| crystal | symmetry | case | theory | remark | cell volume per atom [Å3/atom] |
|---|---|---|---|---|---|
| Cd₄S₃Te | Amm2 | - | OFR2 | - | 27.1 |
| Cs2CaZn2Se3S | Cm | - | r2SCAN+rVV10 | - | 28.3 |
| CuPS3 | P42/mnm | +3.6% uniaxial strain along [001] | PET-MAD-S 1.6 (machine-learned potential) | - | 21.0 |
| CaZnVO₄ (calcium zinc vanadium oxide) | Imma | - | SOGGA | - | 11.9 |
| AgIn intermetallic | P6₃/mmc | - | LDA | - | 21.3 |
| Al2P2Se5S | Cm | - | rVV10 | - | 25.8 |
| LaYInGe (lanthanum yttrium indium germanide) | Amm2 | - | PBEsol | - | 26.8 |
| PbB2HfSe6 | R-3 | - | MACE-MPA-0 (machine-learned potential) | - | 25.8 |
| Cr₃Al intermetallic | Fm-3m | - | SevenNet-0 (machine-learned potential) | - | 12.2 |
| Ag2Al | Cmmm | - | SCAN+rVV10 | doubtful: it relaxed to a cell whose proportions differ from the given one's by over 8% | 16.0 |
| Ti₂Te (titanium telluride) | P6₃/mmc | - | r²SCAN | - | 20.2 |
| VCr₃S₆ (vanadium chromium sulfide) | R-3 | - | r2SCAN+rVV10 | not the ground state | 17.4 |
| K₃TeH | Pm-3m | - | PBEsol | - | 29.5 |
| BaIn₂Ga₂ intermetallic | I4/mmm | - | HSEsol+SOC | - | 25.0 |
| CaAl₂Te₄ (calcium aluminum telluride) | P4/nbm | (001) in-plane biaxial strain of +0.5% | SevenNet-l3i5 (machine-learned potential) | - | 32.5 |
| W₃Si₄ (tungsten silicide) | I4/mmm | - | PBEsol | - | 13.7 |